Calculated properties

(0001) surface of β-Si$_3$N$_4$ covered with NH$_2$ (6.0 nm⁻²) and NH (6.0 nm⁻²), reaction Al-N-H* + SiH2Cl2 → Al-N-SiH2Cl* + HCl (next cycle's ligand exchange; following N-H* + AlMe3 → N-AlMe2* + CH4 and then N-AlMe2* + NH3 → N-AlMe(NH2)* + CH4 and then N-AlMe(NH2)* + NH3 → N-Al(NH2)2* + CH4; the grafted Al is bonded to one N and two NH2 of the surface), in-plane supercell area of 1.50 nm² by r²SCAN+rVV10 -> computed energy gap of the unreacted thin slab including surface states 3.64 eV, computed electronic gap of the thin slab model with its surface states in the TS structure 4.17 eV, computed thin-slab band gap including surface states after the reaction and removal of any gaseous product 3.85 eV
wurtzite-type ZnO(0001) with a hydroxyl coverage of 5.6 bridging OH per nm², reaction O-H* + SiCl4 → O-SiCl3* + HCl (first ligand exchange), in-plane supercell area of 1.08 nm² by r²SCAN+rVV10 (remark: the polar slab has an unscreened field) -> computed energy gap of the unreacted thin slab including surface states 1.53 eV
otherwise adsorbate-free GaP(110), reaction SH* → S* + H* (decomposition of an adsorbed fragment; the group's H moves to a surface P atom that is three or more bonds from its site, and its S atom bonds to a surface Ga atom that is two bonds from its site) at two bonded surface atoms (Ga-SH and P-H), in-plane supercell area of 1.25 nm² by r²SCAN+rVV10 (remark: its k-points omit Γ, so the gap may be too wide) -> computed energy gap of the unreacted thin slab including surface states 1.88 eV, computed band gap E$_g$ of the thin slab with its surface states in the product-adsorbed configuration 1.71 eV
α-cristobalite SiO$_2$(101) surface with 4.9 single silanol groups/nm², reaction O-H* + B(OiPr)3 → O-B(OiPr)2* + iPrOH (first ligand exchange), in-plane supercell area of 1.63 nm² by r²SCAN+rVV10 -> computed energy gap of the unreacted thin slab including surface states 6.71 eV, computed electronic gap of the thin slab model with its surface states in the TS structure 5.37 eV, computed thin-slab band gap including surface states after the reaction and removal of any gaseous product 5.89 eV
Ge(111) with a monolayer of H (one on each outermost Ge atom), etch step (*Ge)GeH(OH)2 + HCl(g) → *GeH + GeHCl(OH)2(g) (HCl breaking the last Ge-Ge back bond), simulation cell of 1.25 nm² by HSE06-D3(BJ)//r²SCAN+rVV10 (remark: its k-points omit Γ, so the gap may be too wide) -> computed E$_{gap}$ (thin slab, incl. surface states, before reaction) 1.82 eV, energy of the highest occupied state of the initial slab, referenced to vacuum -4.92 eV, lowest unoccupied orbital energy of the initial slab on the absolute vacuum scale -3.10 eV, computed thin-slab bandgap (transition state, surface states included) 1.82 eV, computed thin-slab band gap including surface states after the reaction step and removal of any gaseous product 1.82 eV, highest occupied energy level of the slab relative to vacuum after the reaction step and removal of any gaseous product -4.87 eV
Si0.5Ge0.5(100)-(2×1), with one H on each dimer atom, etch step (*Si)GeH3 + *Ge-H → *Si + *Ge + GeH4(g) (GeH4 leaving, with a neighbour's H; once the site has reacted with 2 H2), at the Ge that starts bonded to H at 1.53, H at 1.53, H at 1.54 and Si at 2.40 Å, whose 2.40 Å bond breaks, 1.22 nm² cell by HSE06-D3(BJ)//r²SCAN+rVV10 (remark: its k-points omit Γ, so the gap may be too wide; one random arrangement of the alloy) -> computed E$_{gap}$ (thin slab, incl. surface states, before reaction) 2.21 eV, energy of the highest occupied state of the initial slab, referenced to vacuum -5.31 eV, lowest unoccupied orbital energy of the initial slab on the absolute vacuum scale -3.11 eV, computed thin-slab bandgap (transition state, surface states included) 0.91 eV
fluorinated rutile SnO$_2$(110) (4.7 nm⁻² terminal F, 4.7 nm⁻² bridging F), etch step *SnF2 + HCl(g) → *SnF2-Cl + H (on 1 O) (HCl splitting its H-Cl bond), Sn site with starting neighbours O 2.02, O 2.02, O 2.03, O 2.03, F 2.08, F 2.08 Å, cell area 1.29 nm² by HSE06-D3(BJ)//r²SCAN+rVV10 (remark: sensitive to the slab's thickness) -> computed E$_{gap}$ (thin slab, incl. surface states, before reaction) 3.25 eV, energy of the highest occupied state of the initial slab, referenced to vacuum -10.97 eV, lowest unoccupied orbital energy of the initial slab on the absolute vacuum scale -7.72 eV, computed thin-slab bandgap (transition state, surface states included) 2.10 eV, computed energy gap E$_g$ of the thin slab with its surface states after reaction, before product desorption 1.85 eV
(110) face of GaAs with no preadsorbed species, etch step *AsH2 + *AsH → *As + AsH3(g) (AsH3 forming from AsH2 and a neighbouring AsH; once the site has reacted with 3 HBr), simulation cell of 1.35 nm² by HSE06-D3(BJ)//r²SCAN+rVV10 (remark: its k-points omit Γ, so the gap may be too wide; the product's form varies between like surfaces) -> computed thin-slab band gap including surface states after the reaction step and removal of any gaseous product 1.98 eV, highest occupied energy level of the slab relative to vacuum after the reaction step and removal of any gaseous product -6.28 eV, lowest unoccupied orbital energy ε$_{LUMO}$ of the slab relative to E$_{vac}$ (post-step, any volatile product removed) -4.30 eV
Si(100)(2×1) with two H atoms per dimer (one on each Si), etch step I2(g) → I (held as an anion, near the surface but with no covalent bond to it) + I (on a further Si), with the surface's Si-Si parted, and Si-H formed (the first reaction of I2 near the Si-Si back bond of (*Si)SiI3; once the site has reacted with 2 HI), simulation cell of 1.18 nm² by HSE06-D3(BJ)//r²SCAN+rVV10 (remark: its k-points omit Γ, so the gap may be too wide) -> computed E$_{gap}$ (thin slab, incl. surface states, before reaction) 2.22 eV, energy of the highest occupied state of the initial slab, referenced to vacuum -5.77 eV, lowest unoccupied orbital energy of the initial slab on the absolute vacuum scale -3.55 eV, computed energy gap E$_g$ of the thin slab with its surface states after reaction, before product desorption 1.51 eV
(OH + H)/AlN(10$\bar{1}$0) (1 OH per top Al site, 1 H per top N site), etch step *NH + HBr(g) → Br (held as an anion, near the surface but with no covalent bond to it) + *NH-H (HBr splitting its H-Br bond), simulation cell of 0.93 nm² by HSE06-D3(BJ)//r²SCAN+rVV10 (remark: the surface is metastable, as it has a lower form) -> computed E$_{gap}$ (thin slab, incl. surface states, before reaction) 5.85 eV, energy of the highest occupied state of the initial slab, referenced to vacuum -7.55 eV, lowest unoccupied orbital energy of the initial slab on the absolute vacuum scale -1.69 eV
clean (010)-oriented β-Ga$_2$O$_3$ surface, etch step *Ga + *OH + HCl(g) → *Ga-Cl + H2O(g) (HCl turning OH into H2O; once the site has reacted with 1 HCl), simulation cell of 1.37 nm² by r²SCAN+rVV10 (remark: the surface is metastable, as it has a lower form) -> computed E$_{gap}$ (thin slab, incl. surface states, before reaction) 1.86 eV, computed thin-slab bandgap (transition state, surface states included) 1.89 eV, computed thin-slab band gap including surface states after the reaction step and removal of any gaseous product 1.85 eV
monoclinic ZrO$_2$($\bar{1}$11) fluorinated to 18.0 F nm⁻², etch step HF(g) → F (on 1 Zr) + H (on 1 O), with the surface's Zr-F and Zr-F formed, and O-Zr and Zr-F parted (HF splitting its H-F bond, starting over Zr and O), simulation cell of 1.33 nm² by HSE06-D3(BJ)//r²SCAN+rVV10 (remark: the saddle covers only a later part of the step; the surface is metastable, as it has a lower form) -> computed thin-slab bandgap (transition state, surface states included) 5.69 eV